- monoclinic B₁₂GeC₂ (Cm, no. 8): PBEsol (remark: doubtful: the cell and its end members may not have kept one structure) mixing enthalpy with respect to Cm B₄C and Cm B₄Ge -37.42 meV/atom